Computed values

r²SCAN+rVV10 gives scandium antimonide (Sc3Sb2) (No. 129) (wavelength: 633, thickness: 10) a b* of -6, a chroma √(a*² + b*²) of 6, a flat-surface absorptance averaged over the solar spectrum of 55 %, a visible light transmittance of a film 10 nm thick of 38 %, an energy width of the hyperbolic regime of 0.04 eV and a ΔR between polarizations at 633 nm of 6 points.